{"formula": "K3 O4 Zn2", "sg": "C2/c", "xc": "r2SCAN", "Zn-site V_zz [×10²¹ V/m²]": -2.59, "Zn quadrupolar asymmetry parameter η_Q": 0.61, "modulus of the zinc nuclear quadrupole coupling e²Qq/h [MHz]": 7.64, "max. NQR freq. (Zn) [MHz]": 2.16}
{"formula": "Ga2 Ru2 Zn1", "sg": "P4/mbm", "xc": "r2SCAN", "Ru-site V_zz [×10²¹ V/m²]": 1.93, "Ru quadrupolar asymmetry parameter η_Q": 0.05, "modulus of the ruthenium nuclear quadrupole coupling e²Qq/h [MHz]": 21.5, "max. NQR freq. (Ru) [MHz]": 6.45, "Zn-site V_zz [×10²¹ V/m²]": 10.9, "Zn quadrupolar asymmetry parameter η_Q": 0.00}
{"formula": "H1 K1 O1", "sg": "Cmc21", "xc": "r2SCAN", "K-site V_zz [×10²¹ V/m²]": 1.30, "K quadrupolar asymmetry parameter η_Q": 0.31, "modulus of the potassium nuclear quadrupole coupling e²Qq/h [MHz]": 1.89, "max. NQR freq. (K) [MHz]": 0.959, "O-site V_zz [×10²¹ V/m²]": 12.1, "O quadrupolar asymmetry parameter η_Q": 0.05}
{"formula": "Cs3 Sb2 Te6 Y1", "sg": "C2/m", "xc": "r2SCAN+rVV10", "Y-site V_zz [×10²¹ V/m²]": 1.84, "Y quadrupolar asymmetry parameter η_Q": 0.04, "Sb-site V_zz [×10²¹ V/m²]": -1.23, "Sb quadrupolar asymmetry parameter η_Q": 0.01, "modulus of the antimony nuclear quadrupole coupling e²Qq/h [MHz]": 16.2, "max. NQR freq. (Sb) [MHz]": 4.85}
{"formula": "Cl6 Li2 Np1", "sg": "P42/mnm", "xc": "r2SCAN+U", "Li-site V_zz [×10²¹ V/m²]": -0.021, "Li quadrupolar asymmetry parameter η_Q": 0.73, "modulus of the lithium nuclear quadrupole coupling e²Qq/h [MHz]": 0.020, "max. NQR freq. (Li) [MHz]": 0.011}
{"formula": "La3 O1 Y1", "sg": "Pm-3m", "xc": "r2SCAN+rVV10", "La-site V_zz [×10²¹ V/m²]": -19.2, "La quadrupolar asymmetry parameter η_Q": 0.00, "modulus of the lanthanum nuclear quadrupole coupling e²Qq/h [MHz]": 95.8, "max. NQR freq. (La) [MHz]": 20.5, "Y-site V_zz [×10²¹ V/m²]": 0.00, "O-site V_zz [×10²¹ V/m²]": 0.00}
{"formula": "ordered Sr0.5Ca0.5MgF4", "sg": "I-4", "xc": "r2SCAN", "Sr-site V_zz [×10²¹ V/m²]": -1.64, "Sr quadrupolar asymmetry parameter η_Q": 0.00, "modulus of the strontium nuclear quadrupole coupling e²Qq/h [MHz]": 12.1, "max. NQR freq. (Sr) [MHz]": 2.02, "Ca-site V_zz [×10²¹ V/m²]": -0.38, "Ca quadrupolar asymmetry parameter η_Q": 0.00}
{"formula": "NaSr2", "sg": "I4/mmm", "xc": "r2SCAN", "Na-site V_zz [×10²¹ V/m²]": -0.12, "Na quadrupolar asymmetry parameter η_Q": 0.00, "modulus of the sodium nuclear quadrupole coupling e²Qq/h [MHz]": 0.296, "max. NQR freq. (Na) [MHz]": 0.148, "Sr-site V_zz [×10²¹ V/m²]": -0.13, "Sr quadrupolar asymmetry parameter η_Q": 0.00}
{"formula": "Ag2 Ge1 Mg1", "sg": "P4/mmm", "xc": "r2SCAN", "Mg-site V_zz [×10²¹ V/m²]": -0.36, "Mg quadrupolar asymmetry parameter η_Q": 0.00, "modulus of the magnesium nuclear quadrupole coupling e²Qq/h [MHz]": 1.72, "max. NQR freq. (Mg) [MHz]": 0.515, "Ag-site V_zz [×10²¹ V/m²]": -1.62, "Ag quadrupolar asymmetry parameter η_Q": 0.56}
{"formula": "As2 Co2 Cs1", "sg": "I4/mmm", "xc": "r2SCAN", "Cs-site V_zz [×10²¹ V/m²]": -11.3, "Cs quadrupolar asymmetry parameter η_Q": 0.00, "modulus of the cesium nuclear quadrupole coupling e²Qq/h [MHz]": 0.935, "max. NQR freq. (Cs) [MHz]": 0.200, "Co-site V_zz [×10²¹ V/m²]": -1.62, "Co quadrupolar asymmetry parameter η_Q": 0.00}
{"formula": "Ga1 Sn2 Sr8", "sg": "C2/m", "xc": "r2SCAN", "Ga-site V_zz [×10²¹ V/m²]": 4.07, "Ga quadrupolar asymmetry parameter η_Q": 0.63, "modulus of the gallium nuclear quadrupole coupling e²Qq/h [MHz]": 16.8, "max. NQR freq. (Ga) [MHz]": 8.94, "Sn-site V_zz [×10²¹ V/m²]": 3.99, "Sn quadrupolar asymmetry parameter η_Q": 0.90}
{"formula": "SrHBr3", "sg": "Pna21", "xc": "r2SCAN+rVV10", "Sr-site V_zz [×10²¹ V/m²]": 1.94, "Sr quadrupolar asymmetry parameter η_Q": 0.89, "modulus of the strontium nuclear quadrupole coupling e²Qq/h [MHz]": 14.3, "max. NQR freq. (Sr) [MHz]": 2.23, "H-site V_zz [×10²¹ V/m²]": 1.12, "H quadrupolar asymmetry parameter η_Q": 0.00}
{"formula": "Am1 As1 O4", "sg": "I41/a", "xc": "r2SCAN", "As-site V_zz [×10²¹ V/m²]": 3.24, "As quadrupolar asymmetry parameter η_Q": 0.00, "modulus of the arsenic nuclear quadrupole coupling e²Qq/h [MHz]": 24.3, "max. NQR freq. (As) [MHz]": 12.2, "O-site V_zz [×10²¹ V/m²]": 13.6, "O quadrupolar asymmetry parameter η_Q": 0.24}
{"formula": "YCr2Mn10", "sg": "Cmcm", "xc": "r2SCAN", "Y-site V_zz [×10²¹ V/m²]": 1.08, "Y quadrupolar asymmetry parameter η_Q": 0.03, "Cr-site V_zz [×10²¹ V/m²]": 1.93, "Cr quadrupolar asymmetry parameter η_Q": 0.47, "modulus of the chromium nuclear quadrupole coupling e²Qq/h [MHz]": 6.99, "max. NQR freq. (Cr) [MHz]": 3.62}
{"formula": "Al3 Mn1 Y2", "sg": "P63/mmc", "xc": "r2SCAN", "Y-site V_zz [×10²¹ V/m²]": 2.96, "Y quadrupolar asymmetry parameter η_Q": 0.00, "Mn-site V_zz [×10²¹ V/m²]": 0.56, "Mn quadrupolar asymmetry parameter η_Q": 0.00, "modulus of the manganese nuclear quadrupole coupling e²Qq/h [MHz]": 4.47, "max. NQR freq. (Mn) [MHz]": 1.34}
{"formula": "As1 Ba6 Pd1", "sg": "P-31c", "xc": "r2SCAN", "Ba-site V_zz [×10²¹ V/m²]": -13.9, "Ba quadrupolar asymmetry parameter η_Q": 0.19, "modulus of the barium nuclear quadrupole coupling e²Qq/h [MHz]": 79.4, "max. NQR freq. (Ba) [MHz]": 39.9, "As-site V_zz [×10²¹ V/m²]": -0.76, "As quadrupolar asymmetry parameter η_Q": 0.00}